DFT results

B substituting for Si at the Σ3 (111)[1-10] symmetric tilt grain boundary in diamond-cubic Si, charge -1, one solute atom per 1.16 nm² | PBEsol (remark: not checked against measurements; no finite-size charge correction) | segregation energy from a substitutional site in bulk Si (negative if bound) (most stable site) 0.01 eV